[CCSD(T)//ωB97X-D3(BJ)] gas-phase dissociative ionization e⁻ + ZnEt → Zn + C2H5⁺ + 2 e⁻ (remark: not checked against measurements): thermochemical onset at 0 K = 8.60 eV
[ωB97M-V/SMD//B3LYP-D4 with no outer waters] aqueous equilibrium [Ce(H2O)9]⁴⁺ + H2PO4⁻ ⇌ [Ce(H2PO4)(H2O)8]³⁺ + H2O, ligand, in any protonation state: phosphate (remark: this method missed its lab check; the method's mean absolute error on like measurements is 8.1 log units): base-10 logarithm of the binding constant K at 25 °C = 11.5, standard Gibbs free energy change for the reaction at 25 °C = -65.9 kJ/mol
[r2SCAN-D4/SMD//B3LYP-D4] cleavage of the Ge-H bond in GeH(GeH3)F-H (Ge cluster model) by aqueous OH⁻, 1 M etchant, 3 more waters treated explicitly, associative channel (remark: this method missed its lab check; in ωB97M-V/SMD it lies below a neighboring minimum, so is no barrier from that side): Gibbs free energy of TS3 (H transfer) relative to the separated reactants at 25 °C = 74.6 kJ/mol
[a collision-limit estimate on ωB97M-V//PBE0-D3(BJ)] gas-phase reaction Mo(O)H4 → Mo(O)H3 + H (remark: not checked against measurements; a structure keeps a stray imaginary mode): log10 of an upper bound on the high-pressure rate constant in s⁻¹ at 200 °C = -10.9, log10 of an upper bound on the high-pressure rate constant in s⁻¹ at 300 °C = -5.9, log10 of an upper bound on the high-pressure rate constant in s⁻¹ at 400 °C = -2.5
[RPBE//r2SCAN+rVV10] hydrogen-covered silicon (001) 2×1 surface, reaction Sn (second layer) + Si (top layer) → Sn (top layer) + Si (second layer) (direct exchange between the top two layers; the two bonded atoms swap places directly, with no adatom or vacancy to help), cell cross-section 2.36 nm² parallel to the surface (remark: not checked against measurements): activation energy = 2.69 eV, reverse reaction barrier = 2.70 eV, overall activation energy, largest rise from any state to a later one = 2.69 eV
[r2SCAN+rVV10] Zr(NMe2)4 adsorbed on dried amorphous SiO2, with strained, exposed Si and 1.4 free OH per nm², adsorbed without dissociation, 0.69/nm² (remark: one small patch, and a learned potential made the glass; the surface is metastable, as it has a lower form): surface distortion energy = 3.52 eV, adsorbate distortion energy = 2.10 eV, adsorbate-surface interaction energy relative to the deformed fragments = -9.54 eV, non-local dispersion part of the adsorption energy = -0.75 eV
[DFT-r2SCAN] wurtzite GaN with 16.7% B on the cation sublattice, (0001) film, biaxial strain ε = +3%, one quasi-random cation arrangement in a Ga40B8N48 cell (remark: the same calculation in r2SCAN+rVV10 missed its lab check): ε∞ (E ⊥ c) = 5.60, ε_zz^∞ (z ∥ c) = 5.51
[binary-encounter-Bethe (BEB) theory on Hartree-Fock orbitals with an ωB97M-V threshold] gaseous SiCl(OEt), name: chloro(ethoxo)silicon (remark: not checked against measurements): total electron impact ionisation cross-section at 10 eV = 0.0583 Å², total electron impact ionisation cross-section at 12 eV = 0.450 Å², total electron impact ionisation cross-section at 15 eV = 1.61 Å², total electron impact ionisation cross-section at 20 eV = 4.37 Å², total electron impact ionisation cross-section at 30 eV = 8.45 Å², total electron impact ionisation cross-section at 50 eV = 11.8 Å²
[PBE0-D3(BJ)//ωB97X-D3(BJ)] gaseous Mo(OAc)2⁻, sextet, anion of: bis(acetato)molybdenum (remark: the doublet is spin-contaminated, so the true gap may differ much; a ground state's spin is unsure): E_el(doublet) − E_el(sextet) = 0.72 eV
[DFT (LDA)] Ruddlesden–Popper (RP) compound Ba3Ti2O7, (001) film at +2% biaxial strain, space group Fmm2, the ideal Ruddlesden-Popper cell's axes a ≤ b (remark: not checked against measurements): a-axis lattice constant = 4.026 Å, lattice parameter b = 4.026 Å, c lattice parameter = 20.653 Å, V_f.u. = 167.39 Å3, mean metal–anion–metal bridging angle between octahedra = 174.0 degrees
[r2SCAN+rVV10] monoclinic (P21/c) ZrO2 with Mg on 3.12% of the cation sites and compensating vacancies on 1.56% of the O sites, clamped to the polar phase's (111) plane at +2% biaxial strain, in its own lowest orientation, one quasi-random Zr31MgO63 cell: volume per cation = 33.92 Å3, mean in-plane stress (tensile positive) = -2.1 GPa
[HSE06 on r2SCAN geometries] amorphous-phase InGaZnO4, O vacancy (charge +1; the missing O was bonded to 1 Ga and 2 Zn; nearest metals Zn at 1.8 Å, Ga at 1.8 Å, Zn at 2.3 Å, Zn at 2.6 Å and Zn at 3.2 Å) (remark: not checked against measurements; a learned potential made the glass; it may ionize in a larger cell; this form is never the stable one in HSE06): square root of the second central moment of the full EPR spectrum due to In, Ga and H hyperfine interactions = 32.9 mT, standard deviation σ of the entire In, Ga and H hyperfine pattern in ESR after removing the nucleus with the largest contribution = 8.0 mT, spin-density participation ratio normalised to a cell of about 170 atoms = 0.047
[r2SCAN with semicore states] amorphous In-Ga oxide (In:Ga = 3:1), In atom (bonded to 6 O at 2.08 to 2.37 Å) (the higher in coupling of 2 such), defect-free, quenched sample 3 (remark: such values missed their lab check, which had only other elements; a learned potential made the glass; the sign means little, as η is near 1): ¹¹⁵In NQCC (C_Q) = 247 MHz
[DFT-r2SCAN] β-Ga2O3 (space group C2/m, #12), point defect V_O, charge 0, on the O site with 3 Ga at 1.84 to 1.94 Å, atom: O with 3 Ga at 1.84 to 1.96 Å, 2.8 Å from the defect (remark: the vacancy's electrons may be shared out unevenly): ground-state partial charge on oxygen from Bader analysis = -1.29 e, shift in the QTAIM atomic charge of O from its value in the defect-free crystal = 0.01 e
[transition-state theory on optB88-vdW//r2SCAN+rVV10] amorphous HfO2 with 6.7 OH per nm², 1,2,4-triazole adsorbed, 1.19 nm² cell (remark: not checked against measurements; one patch of a glass that a learned potential made): k_B T² d ln k_des/dT for molecular desorption at 250 °C = 1.38 eV, decadic logarithm of the molecular desorption rate constant in s⁻¹ at 150 °C = 0.9, decadic logarithm of the molecular desorption rate constant in s⁻¹ at 250 °C = 4.1, decadic logarithm of the molecular desorption rate constant in s⁻¹ at 350 °C = 6.2, decadic logarithm of the molecular desorption rate constant in s⁻¹ at 450 °C = 7.7
[PBEsol ΔSCF on r2SCAN+rVV10 geometries] Ir(111), with a quarter layer of O in fcc hollows (2×2), Cl atom (bonded to Ti, and to Ir of the surface; one of 2 alike) of intact adsorbed TiCl4, coverage 0.98 per nm² (remark: not checked against measurements): chemical shift of the chlorine 2p3/2 binding energy relative to chlorine bonded to titanium in TiCl4 vapour, corrected by adding the work function of the adsorbate-free surface = -2.11 eV
[ωB97M-V/SMD//B3LYP-D4 with no outer waters] aqueous equilibrium [Ru(H2O)6]³⁺ + P2O7⁴⁻ ⇌ [Ru(P2O7)(H2O)4]⁻ + 2 H2O, ligand, in any protonation state: pyrophosphate (remark: this method missed its lab check; the method's mean absolute error on like measurements is 8.1 log units): base-10 logarithm of the binding constant K at 25 °C = 48.9, standard Gibbs free energy change for the reaction at 25 °C = -279.0 kJ/mol
[DFT-HSE06] monoclinic P21/c ZrO2 with 3.12% cation-site Zn doping and 1.56% of O sites vacant for charge compensation, cell and ions relaxed to zero stress, single Zr31ZnO63 SQS cell (remark: not checked against measurements): calculated energy band gap (counting any defect levels) = 5.32 eV
[DFT-r2SCAN] amorphous multicomponent oxide with In, Ga and Zn cations in a mole ratio of 2:1:3, H atom (of a hydroxyl; nearest O at 0.986 and 1.88 Å; its O has Zn at 2.07 Å (which has 5 O), In at 2.23 Å (6 O), In at 2.30 Å (6 O)) at interstitial H (charge +1; as a hydroxyl; nearest metals In at 2.3 Å, Zn at 2.5 Å, In at 2.6 Å, Zn at 3.0 Å and In at 3.1 Å) (remark: such values missed their lab check, which had only other elements; a learned potential made the glass): ²H quadrupole coupling constant C_Q = 0.234 MHz, η_Q = 0.05
[optB88-vdW//rev-vdW-DF2] Ni(CH2CHCH2)2* + H* -> Ni(CH2CHCH2)* + CH3CHCH2* on Al/Ni-terminated NiAl (110) (remark: this method puts whole depositions too far uphill): ΔE_rxn (species adsorbed separately) = -0.67 eV
[RPBE on rescaled r2SCAN geometries] cubic Ta (space group Im-3m, #229), freestanding nanowire (growth direction [110], diameter 0.63 nm), 8-atom repeat unit, axial transport at 300 K (remark: not checked against measurements; functionals differ widely on its moments; its moments gain little, and may vanish with more k-points): G_ball (ΔE_F = -0.2 eV) = 5.97 G₀, G_ball (ΔE_F = -0.1 eV) = 5.36 G₀, G_ball (ΔE_F = +0.1 eV) = 5.45 G₀, G_ball (ΔE_F = +0.2 eV) = 5.65 G₀
[r2SCAN ΔSCF on r2SCAN+rVV10 geometries] fluorinated (111) surface of cubic bixbyite Y2O3 with 9.3 F atoms per nm², surface Y atom (bonded to 3 O and 4 F; 1.2 Å below the surface's top heavy atom; one of 5 alike) (remark: its lab check passed, but had no case like this; one of several forms of this termination; less sure for a transition metal in a compound): Y 3d5/2 core-level shift with respect to the substrate line = 1.55 eV, Y 3d5/2 core-level shift excluding final-state screening, relative to the same line of the substrate = 1.32 eV, Y 3d5/2 XPS shift due to final-state effects, measured from the substrate's own peak = 0.23 eV
[DD-RSH-CAM] CuAu-I AlGaAs2, point defect Zn_i, chemically ordered alloy: shortest Zn–As bond length, q = +2 = 2.50 Å, shortest Zn–As bond length, q = +1 = 2.53 Å, shortest Zn–Al bond length, q = 0 = 2.57 Å
[r2SCAN+rVV10] wurtzite AlN with Ca on 25% of the cation sites and Si on 25% of the cation sites, stress-free, one quasi-random Al24Ca12Si12N48 cell (remark: not checked against measurements): a-axis lattice constant = 3.238 Å, c-axis lattice constant = 5.075 Å